orthorhombic NdPS (Pnma, orthorhombic) | r2SCAN shifted to the HSE06 gap | RI at 589 nm (along a) 3.47 | index of refraction for b-polarized light (589 nm) 3.63 | refractive index nc at 589 nm 3.13
BaV2(P2O7)2 (P-1) | r2SCAN+U | total magnetic moment per atom 0.19 μ_B/atom